Computed values

- orthorhombic Sc$_2$Ga$_3$Al (space group Fmmm, no. 69): r2SCAN meta-GGA density of states at the Fermi level 0.36 per eV per atom
- tetragonal Y$_5$Ag$_4$Zn (space group P4/mmm, no. 123): r2SCAN meta-GGA plasma energy ħω_p 4.17 eV, square root of the mean-square Fermi velocity 5.16 ×10⁵ m/s, ρλ 15.2 ×10⁻¹⁶ Ω m², lowest free-carrier plasma energy 3.70 eV, plasma frequency along the direction where it is highest 4.38 eV, ρλ product along the best axis 13.5 ×10⁻¹⁶ Ω m²
- Tl2CaBr8 (space group C2/m): r2SCAN+rVV10 hole effective mass along b 0.88 m_0, hole effective mass m$_h$* at 4° to the [10$\bar{1}$] axis 3.7 m_0, hole effective mass at 28° from the c* axis 6.5 m_0
- CaZr2IrO8 (space group Cmmm): r2SCAN meta-GGA Zr 4d electron count per atom (filled states) 1.7, mean energy of the filled zirconium 4d states measured from the valence band edge -3.55 eV, Ir 5d electron count per atom (filled states) 6.0, mean energy of the filled iridium 5d states measured from the valence band edge -5.01 eV, O 2p electron count per atom (filled states) 4.9, mean energy of the filled oxygen 2p states measured from the valence band edge -2.86 eV
- monoclinic Mn$_4$Al$_3$ (space group C2/m, no. 12): r2SCAN meta-GGA mean Bader basin volume V$_{Bader}$ of Mn 15.2 Å³, mean Bader basin volume V$_{Bader}$ of Al 13.4 Å³
- orthorhombic Zr$_2$TiRh$_2$In$_3$ (space group Amm2, no. 38): r2SCAN meta-GGA product of resistivity and electron mean free path along the least favourable axis 42.7 ×10⁻¹⁶ Ω m²
- rhombohedral Sc$_2$SnS (space group R3m, no. 160): r2SCAN meta-GGA second-order elastic constant C$_{11}$ 137 GPa, second-order elastic constant C$_{12}$ 47.1 GPa, second-order elastic constant C$_{13}$ 62.2 GPa, second-order elastic constant C$_{33}$ 164 GPa, second-order elastic constant C$_{44}$ 58.9 GPa, second-order elastic constant C$_{14}$ -9.1 GPa
- NbNi4Ag (space group F-43m): r2SCAN meta-GGA average volume per atom 12 Å³ per atom
- monoclinic Tl$_3$USn$_2$S$_6$ (space group C2/m, no. 12): r2SCAN+rVV10 largest magnetic moment from the spin density integrated over an atomic sphere 1.24 μ_B
- orthorhombic CsGd$_2$F$_7$ (space group Cmmm, no. 65): r2SCAN shifted to the HSE06 gap n(0) 1.47, optical permittivity ε$_{opt}$ 2.17, n(589 nm) 1.48, static electronic birefringence 0.009, birefringence (λ = 589 nm) 0.009, Abbe number V$_d$ 99
- hexagonal ThNiAl (space group P$\bar{6}$2m, no. 189): r2SCAN meta-GGA plasma energy ħω_p 2.67 eV, square root of the mean-square Fermi velocity 3.61 ×10⁵ m/s, ρλ 28.4 ×10⁻¹⁶ Ω m², lowest free-carrier plasma energy 2.18 eV, plasma frequency along the direction where it is highest 3.44 eV, ρλ product along the best axis 16.0 ×10⁻¹⁶ Ω m²
- Sr4IrZn (space group C2/c): r2SCAN meta-GGA plasma energy ħω_p 2.32 eV, square root of the mean-square Fermi velocity 3.44 ×10⁵ m/s, ρλ 33.6 ×10⁻¹⁶ Ω m², lowest free-carrier plasma energy 1.81 eV, plasma frequency along the direction where it is highest 2.81 eV, ρλ product along the best axis 24.0 ×10⁻¹⁶ Ω m²
- trigonal CaTaNbO$_6$ (space group P$\bar{3}$1c, no. 163): r2SCAN meta-GGA electron band mass 5.50 m_0
- Ca2Ni3ZnAs4 (space group P-4m2): r2SCAN meta-GGA density of states at the Fermi level 0.31 per eV per atom
- orthorhombic Ca$_2$In$_3$Sn (space group Pmm2, no. 25): r2SCAN meta-GGA Ca 3d contribution to N(E$_F$) in states per eV per Ca atom 0.42, In 5s contribution to N(E$_F$) in states per eV per In atom 0.086, In 5p contribution to N(E$_F$) in states per eV per In atom 0.36, Sn 5s contribution to N(E$_F$) in states per eV per Sn atom 0.070, Sn 5p contribution to N(E$_F$) in states per eV per Sn atom 0.37
- monoclinic Ca$_5$As$_4$P$_4$ (space group C2/m, no. 12): r2SCAN meta-GGA bulk modulus B 51 GPa
- brownmillerite-type Ca$_2$MnFeO$_5$: r2SCAN meta-GGA T$_N$ 429 K, magnetic transition temperature (MFA) 782 K, T$_{CW}$ -768 K, width of the magnon spectrum 106 meV, fastest spin-wave speed 38 km/s, minimum magnon velocity v$_{min}$ 16 km/s [measured: Néel temperature 407 K (brownmillerite, approximate; short-range order persists to 500 K)]
- MoPdAu (space group I4mm): r2SCAN meta-GGA unscreened Drude plasma energy 6.25 eV, smallest principal Drude plasma energy ħω_p 5.71 eV, energy of the lowest plasmon mode 11.36 eV, plasmonic FOM (−Re ε/Im ε) at 633 nm 0.56, solar absorptance of an opaque sample 31 %, daylight transmission at 10 nm thickness 25 %
- orthorhombic V$_{11}$Mo (space group Immm, no. 71): r2SCAN meta-GGA Mo magnetic moment -0.07 μ_B
- monoclinic K$_2$CdMnBr$_6$ (space group P2$_1$/c, no. 14): r2SCAN+U+rVV10 electric field gradient (EFG) V$_{zz}$ at potassium nuclei -0.60 ×10²¹ V/m², quadrupole asymmetry parameter for potassium 0.26, absolute value of eQV_zz/h at the potassium nucleus 0.877 MHz, highest ν$_{NQR}$(K) 0.443 MHz, electric field gradient (EFG) V$_{zz}$ at cadmium nuclei 1.24 ×10²¹ V/m², quadrupole asymmetry parameter for cadmium 0.31
- cubic Y$_4$Pd$_{12}$Cu (space group Im$\bar{3}$m, no. 229): r2SCAN meta-GGA perceptual lightness L* 79, CIE 1976 a* coordinate -3, colour coordinate b* 1, CIE 1976 a,b chroma 3
- trigonal Rb$_2$Ga$_2$Sb$_2$O$_7$ (space group P$\bar{3}$m1, no. 164): r2SCAN meta-GGA absolute value of eQV_zz/h at the gallium nucleus 6.04 MHz, highest ν$_{NQR}$(Ga) 3.02 MHz, electric field gradient (EFG) V$_{zz}$ at antimony nuclei -33.4 ×10²¹ V/m², quadrupole asymmetry parameter for antimony 0.00, absolute value of eQV_zz/h at the antimony nucleus 438 MHz, highest ν$_{NQR}$(Sb) 131 MHz
- orthorhombic HgZnTe$_2$ (space group Pna2$_1$, no. 33): r2SCAN+rVV10 formation energy per atom -0.3 eV/atom
- rhombohedral Rb$_4$Ce$_3$BiS$_8$ (space group R$\bar{3}$m, no. 166): r2SCAN+rVV10 electric field gradient (EFG) V$_{zz}$ at bismuth nuclei -5.17 ×10²¹ V/m², quadrupole asymmetry parameter for bismuth 0.00, absolute value of eQV_zz/h at the bismuth nucleus 52.8 MHz, highest ν$_{NQR}$(Bi) 8.79 MHz